vacancy–substitutional complex V_S–Fe_W in a freestanding 2H-WS2 sheet by HSE (remark: a charge is only barely stable; such values missed their lab check) => transition level above valence band (+1/0) 0.14 eV, transition level below conduction band (+1/0) 2.22 eV, transition level relative to the vacuum level (+1/0) -5.97 eV